DFT results

crystal, space group, method, result
Cs3PmSb2O6, "P-3m1, trigonal", r2SCAN, average Bader charge of Cs 0.82 e; average Bader charge of Pm 2.26 e; average Bader charge of Sb 1.70 e; average Bader charge of O -1.35 e
C16H16N4O4, "P-1, triclinic", r2SCAN+rVV10, elastic stiffness constant C44 21.5 GPa; elastic stiffness constant C55 28.6 GPa; elastic stiffness constant C66 37.0 GPa; elastic stiffness constant C14 23.9 GPa; elastic stiffness constant C15 40.0 GPa; elastic stiffness constant C16 44.6 GPa
La2GaAl7, "P4mm, tetragonal", r2SCAN, wavelength of the dip in reflectivity 510 nm; R_min at the reflectivity dip 57 %
Mn7GeN2, "P4/mmm, tetragonal", r2SCAN, "3d-projected electron count per Mn site in the occupied bands 5.6; manganese 3d band centre (filled states only, Fermi level at zero) -3.28 eV; 4s-projected electron count per Ge site in the occupied bands 1.6; germanium 4s band centre (filled states only, Fermi level at zero) -9.24 eV; 4p-projected electron count per Ge site in the occupied bands 3.5; germanium 4p band centre (filled states only, Fermi level at zero) -3.55 eV"
Ti3O(PO4)3, "P21/m, monoclinic", r2SCAN+U, separation of the two highest valence bands in the VBM spin channel 2.14 eV
Mg2MnN2, C2/m, r2SCAN, bulk modulus divided by modulus of rigidity 1.49; longitudinal speed of sound 7.35 km/s; transverse acoustic velocity 4.37 km/s; average sound speed v_avg 4.84 km/s; T_Debye 632 K; amorphous limit of the lattice thermal conductivity 1.7 W/mK
C12H14BrNO2, "P21, monoclinic", r2SCAN+rVV10, average Bader charge of C 0.13 e; average Bader charge of H 0.08 e; average Bader charge of O -1.01 e; average Bader charge of N -0.68 e; average Bader charge of Br -0.10 e
SrMnSn, "P4/nmm, tetragonal", r2SCAN, 3d-projected electron count per Mn site in the occupied bands 5.5; occupied Mn 3d band center relative to the valence band maximum -3.64 eV; 5s-projected electron count per Sn site in the occupied bands 1.6; occupied Sn 5s band center relative to the valence band maximum -7.44 eV; 5p-projected electron count per Sn site in the occupied bands 4.2; occupied Sn 5p band center relative to the valence band maximum -2.00 eV
RbTl2CdF5, "Immm, orthorhombic", r2SCAN, VB1–VB2 splitting 0.35 eV
LiPbUS4, "Imma, orthorhombic", r2SCAN, 6s-projected electron count per Pb site in the occupied bands 1.9; occupied Pb 6s band center relative to the valence band maximum -6.76 eV; 6p-projected electron count per Pb site in the occupied bands 1.4; 6d-projected electron count per U site in the occupied bands 2.6; 5f-projected electron count per U site in the occupied bands 2.8; occupied U 5f band center relative to the valence band maximum -1.04 eV
C9H9CuIN3, "P-1, triclinic", r2SCAN+rVV10, B_0 13 GPa
NaGeSbO5, "Pna21, orthorhombic", r2SCAN, average Bader charge of Na 0.91 e; average Bader charge of Ge 2.49 e; average Bader charge of Sb 3.13 e; average Bader charge of O -1.31 e
LaHfPd2, "R-3m, rhombohedral", r2SCAN, formation energy per atom -0.7 eV/atom
ZrHTeBr, "R3m, rhombohedral", HSE06, theoretical smallest valence-to-conduction band separation at the same k-point 2.44 eV; theoretical E_g (with SOC) 1.79 eV; theoretical direct band gap with SOC 2.29 eV
AgWAsO6, "P-31c, trigonal", r2SCAN, elastic stiffness constant C11 239 GPa; elastic stiffness constant C12 157 GPa; elastic stiffness constant C13 40.6 GPa; elastic stiffness constant C33 66.4 GPa; elastic stiffness constant C44 12.9 GPa; elastic stiffness constant C15 2.3 GPa
C7H10CoN2O11, "P-1, triclinic", r2SCAN+U+rVV10, energy above the hull (EAH) 335 meV atom⁻¹; D_calc 2.11 g/cm³